Calculated properties

Task: estimate the DFT (PBEsol) result for the NiPdSi₂ (010) surface [Pmc2₁] (thickness t = 17.5 Å).
Answer: γ_surf 2.05 J m⁻²

Q: What does r2SCAN meta-GGA give for the MoTi₃N₂ (010) surface [Imm2] (thickness t = 4.1 Å)?
A: The γ_surf is 1.93 J m⁻².

Task: estimate the DFT (PBEsol) result for the ReWB (110) surface [Fmmm] (thickness t = 8.1 Å) (remark: doubtful: it includes the strain energy of another functional's geometry).
Answer: γ_surf 3.53 J m⁻²

Q: What does PET-OMat-S (machine-learned potential) give for the ZrLiSiP (100) surface [P4/nmm] (thickness t = 5.3 Å)?
A: The γ_surf is 1.73 J m⁻².

Q: What does PET-MAD-S 1.6 (machine-learned potential) give for the LiAgS (100) surface [Cmcm] (thickness t = 4.5 Å)?
A: The γ_surf is 0.39 J m⁻².

Q: What does r2SCAN meta-GGA give for the NbTiO₄ (100) surface [I4̄m2] (thickness t = 7.8 Å)?
A: The γ_surf is 0.80 J m⁻².

Q: What does r2SCAN meta-GGA give for the BiY₂O₂ (100) surface [I4/mmm] (thickness t = 7.8 Å)?
A: The γ_surf is 1.05 J m⁻².

Q: What does DFT (PBEsol) give for the IrTaSi₂ (100) surface [Pmn2₁] (thickness t = 10.3 Å) (remark: doubtful: it includes the strain energy of another functional's geometry)?
A: The γ_surf is 1.57 J m⁻².